Simulation summary

Q: What does TM give for TaTiGe₂As₂ (space group P4mm, #99)?
A: The density of states within about 0.4 eV of the Fermi level is 0.277 states/eV per atom.